Simulation summary

rhombohedral LaIrH6 in R-3m, No. 166, Ce(La), 1 in 4
functional: PBEsol+SOC
maximum absolute local orbital moment: 0.639 μ_B